First-principles data

1. V_O with added N near the a-SiO<sub>2</sub>/a-InGaZnO<sub>4</sub> interface, at a depth of 3.3 Å in amorphous InGaZnO<sub>4</sub> from interface 1: HISS (remark: one site in one model; includes a wider rearrangement of the stack; a lower structure may be missing; not checked against measurements) energy required to remove the N atom to a free neutral atom at fixed defect charge +2 1.31 eV
2. V_O with added N near the a-Al<sub>2</sub>O<sub>3</sub>/a-InGaZn<sub>4</sub>O<sub>7</sub> interface, at a depth of 2.2 Å in amorphous InGaZn<sub>4</sub>O<sub>7</sub> from interface 1: HISS (remark: one site in one model; a lower structure may be missing; includes a wider rearrangement of the stack; not checked against measurements) energy required to remove the N atom to a free neutral atom at fixed defect charge +2 2.89 eV, binding energy E<sub>b</sub> referenced to an isolated N atom, positive for a bound state, for the Fermi level at the middle of the amorphous InGaZn<sub>4</sub>O<sub>7</sub> band gap 2.89 eV
3. an O vacancy with added N near the interface of amorphous Al2O3 on amorphous InGaZnO4, 2.5 Å into the amorphous InGaZnO4 from interface 2: HISS (remark: one site in one model; includes a wider rearrangement of the stack; not checked against measurements) E<sub>bind</sub> of N (isolated-atom reference, positive = stable against loss of the atom), E<sub>F</sub> at the amorphous InGaZnO<sub>4</sub> CBM 5.26 eV
4. V_O with added N near the a-HfO<sub>2</sub>/a-InGa<sub>3</sub>Zn<sub>2</sub>O<sub>8</sub> interface, at a depth of 2.0 Å in amorphous HfO<sub>2</sub> from interface 1: HSE06 hybrid DFT (remark: one site in one model; not checked against measurements) energy required to remove the N atom to a free neutral atom at fixed defect charge 0 5.17 eV